Simulation summary

uncovered (0001) face of ruthenium, band of the antisymmetric C-H stretch of CH3 bonded to C (2 modes per cell) at the reacting site before the step Et* → CH2=CH2* + H* (earlier: Et is adsorbed alone), 1.0 nm² cell
functional: rev-vdW-DF2
remark: such values missed their lab check in r2SCAN+rVV10
harmonic wavenumber (intensity-weighted mean): 2989 cm-1

α-cristobalite SiO2(101) surface with 4.9 single silanol groups per nm², band of the torsion of OH bonded to Hf (one mode per cell) at the reacting site before the step Hf-O-H* + AlMe3 → Hf-O-AlMe2* + CH4 (earlier: HfCl4 binds at O-H and loses Cl as HCl, then H2O replaces the grafted group's Cl with OH, releasing HCl (three times)), 1.6 nm² cell
functional: r2SCAN+rVV10
remark: such values missed their lab check in r2SCAN+rVV10; less sure, as it couples to atoms that were held
harmonic wavenumber: 429 cm-1
harmonic wavenumber with D in place of H: 327 cm-1

clean monoclinic HfO2(-111) surface, gain peak (mostly the rock of CH3 bonded to N; the lower in wavenumber of 2 such) in the infrared difference spectrum (after less before, reacting groups only, field normal to the surface, 20 cm-1 line width) of the step SiMe3(NMe2) → SiMe3* + NMe2*, 1.3 nm² cell
functional: r2SCAN+rVV10
remark: such values missed their lab check in r2SCAN+rVV10; the product may have lower forms
harmonic wavenumber: 1120 cm-1

zircon-type HfSiO4, Al–F defect pair (Al_Si–F_O), charge 0, Cs symmetry, local vibrational mode: the only one, in a phonon gap
functional: HSE06 at r2SCAN's lattice
remark: its lab check passed, but had no case like this; may lie within the host's longitudinal optical band
harmonic wavenumber: 584 cm-1

bare Ir(111), band of the Ir-Si stretch of Si bonded to three C and Ir (mixed with the skeletal bend at Si bonded to three C and Ir; one mode per cell) at the reacting site after the step SiHMe3 → SiMe3* + H*, 1.0 nm² cell
functional: rev-vdW-DF2
remark: such values missed their lab check in r2SCAN+rVV10; the product may have lower forms
harmonic wavenumber: 300 cm-1

cubic Y2O3 (Ia-3), N on O's site next to a vacancy of O, charge +1, C1 symmetry, local vibrational mode: the only one, mainly a stretch of Y-N
functional: RPBE at r2SCAN's lattice
remark: its lab check passed, but had no case like this
harmonic wavenumber: 667 cm-1

bare Rh(111), band of the skeletal bend at N bonded to two C and two Rh (mixed with the rock of CH3 bonded to N; symmetric Rh-N stretch of N bonded to two C and two Rh; one mode per cell) at the reacting site after the step SiMe3(NMe2) → SiMe3* + NMe2*, 1.0 nm² cell
functional: rev-vdW-DF2
remark: such values missed their lab check in r2SCAN+rVV10; the product may have lower forms
harmonic wavenumber: 509 cm-1

m-ZrO2, Hf–Si defect pair (Hf_Zr–Si_Zr), charge 0, C1 symmetry, local vibrational mode: the highest of 3, mainly a stretch of O-Si
functional: PBEsol at r2SCAN's lattice
remark: its lab check passed, but had no case like this; the structure may be metastable in r2SCAN
harmonic wavenumber: 874 cm-1

Si(110) surface with all other sites capped by H, band of the Si-C stretch of CH3 bonded to Si (mixed with the wag of SiH2 bonded to C and Ge; one mode per cell) at the reacting site after the step SiH3CH3(g) → SiH2CH3* + H* (at two bonded surface atoms (bare Ge and bare Ge)), 1.3 nm² cell
functional: r2SCAN+rVV10
remark: the product may have lower forms
harmonic wavenumber: 710 cm-1
harmonic wavenumber with D in place of H: 633 cm-1

clean (001) surface of Si0.25Ge0.75, 2×1-reconstructed, band of the Si-H stretch of SiH bonded to two Ge and Si (one mode per cell) at the reacting site after the step AsH3(g) → AsH2* + H* (at the two atoms of one dimer (bare Si and bare Si)), 2.5 nm² cell
functional: rev-vdW-DF2
remark: the product may have lower forms
harmonic wavenumber: 2077 cm-1

monoclinic Ga2O3, C–Ge defect pair (C_O–Ge_Ga), charge 0, at a 3-fold site of O and a 4-fold site of Ga, C1 symmetry, local vibrational mode: the 2nd highest of 2
functional: r2SCAN meta-GGA
remark: its lab check passed, but had no case like this; may lie within the host's longitudinal optical band
harmonic wavenumber: 855 cm-1
harmonic wavenumber (¹³C in place of ¹²C at the defect's C): 825 cm-1

cubic diamond (C), Mg–C defect pair (Mg_C–C_i), charge -2, C1 but nearly Cs symmetry, further mode above the host's phonon bands: the 3rd highest of 5 calculated, largest on a C with 4 C as neighbours
functional: r2SCAN meta-GGA
remark: the defect has a further local mode, which wasn't calculated
harmonic wavenumber: 1449 cm-1

3C-SiC, B–C defect pair (B_Si–C_Si), 3C polytype, charge +1, Cs symmetry, local vibrational mode: the highest of 6, mainly a stretch of C-C
functional: PBEsol at r2SCAN's lattice
remark: the structure may be metastable in r2SCAN
harmonic wavenumber: 1018 cm-1

amorphous InGaZnO4 with a surface OH density of 6.9 nm⁻², band of the rock of CH3 bonded to C (the highest in wavenumber of 3 such; one mode per cell) at the reacting site after the step O-AlMe(OiPr)* + H2O → O-Al(OH)(OiPr)* + CH4 (earlier: AlMe2(OiPr) monomer binds at O-H and loses Me as CH4), 1.2 nm² cell
functional: r2SCAN+rVV10
remark: such values missed their lab check in r2SCAN+rVV10; one small patch, and a learned potential made the glass; the product may have lower forms
harmonic wavenumber: 1197 cm-1
harmonic wavenumber with D in place of H: 1020 cm-1

ZnSe, Al–vacancy defect pair (Al_Zn–v_Zn), charge -1, Cs symmetry, local vibrational mode: the 2nd highest of 3, mainly a stretch of Se-Al
functional: HSE06 at r2SCAN's lattice
harmonic wavenumber (64-site cell, one k-point): 344 cm-1

ZnTe (F-43m), Al on Zn's site next to N on Te's site, charge 0, C3v symmetry, local vibrational mode: the highest of 4 found about its light atoms, shared by the defect's Al and N
functional: RPBE at r2SCAN's lattice
remark: further local modes may be missing
harmonic wavenumber (64-site cell, one k-point): 636 cm-1

Ge, B–O defect pair (B_Ge–O_i), at the measured lattice, charge -1, C1 but nearly Cs symmetry, local vibrational mode: the 4th highest of 5, an asymmetric Ge-B-Ge stretch
functional: r2SCAN meta-GGA
harmonic wavenumber: 489 cm-1
harmonic wavenumber (¹⁰B in place of ¹¹B at the defect's B): 511 cm-1

uncovered (110) face of copper, band of the umbrella of CH3 bonded to Si (3 modes per cell) at the reacting site after the step SiMe3(NMe2) → SiMe3* + NMe2*, 1.1 nm² cell
functional: r2SCAN+rVV10
remark: such values missed their lab check in r2SCAN+rVV10; the product may have lower forms
harmonic wavenumber (intensity-weighted mean): 1241 cm-1
harmonic wavenumber with D in place of H: 971 cm-1

β-Si3N4(0001) surface terminated with 6.0 NH2 and 6.0 NH per nm², gain peak (mostly the symmetric C-H stretch of CH3 bonded to N) in the infrared difference spectrum (after less before, reacting groups only, field normal to the surface, 20 cm-1 line width) of the step N-H* + Mo(NtBu)2(NMe2)2 → N-Mo(NtBu)2(NMe2)* + HNMe2, 1.5 nm² cell
functional: r2SCAN+rVV10
remark: such values missed their lab check in r2SCAN+rVV10; the product may have lower forms
harmonic wavenumber: 2932 cm-1

hexagonal La2O3, N-for-O substitution, charge +4, at a 4-fold site of O, C1 but nearly Cs symmetry, local vibrational mode: the 3rd highest of 3, mostly of atoms other than the defect's N
functional: HSE06 at r2SCAN's lattice
remark: its lab check passed, but had no case like this
harmonic wavenumber: 676 cm-1

GaN, Li–Mg defect pair (Li_Ga–Mg_Ga), charge -1, C1 but nearly Cs symmetry, local vibrational mode: the 5th highest of 5, in a phonon gap
functional: r2SCAN meta-GGA
remark: its lab check passed, but had no case like this; a nearby empty level may soften the modes too much
harmonic wavenumber: 365 cm-1
harmonic wavenumber (⁶Li in place of ⁷Li at the defect's Li): 378 cm-1

tungstenite (WS2) (P63/mmc), N–N defect pair (N_S–N_S), 2H polytype, at the measured lattice, charge 0, Cs symmetry, local vibrational mode: the highest of 8, shared by the defect's N and N
functional: RPBE
harmonic wavenumber: 608 cm-1

uncovered (110) face of molybdenum, band of the umbrella of CH3 bonded to Al (one mode per cell) at the reacting site after the step AlMe3 → AlMe2* + Me*, 1.1 nm² cell
functional: rev-vdW-DF2
remark: such values missed their lab check in r2SCAN+rVV10; the product may have lower forms
harmonic wavenumber: 1152 cm-1

zinc-blende GaSb (F-43m), Be on Ga's site next to interstitial H, charge 0, C3v symmetry, local vibrational mode: the 2nd highest of 4, 2-fold degenerate
functional: r2SCAN meta-GGA
remark: less sure, as it changed much with one k-point
harmonic wavenumber: 483 cm-1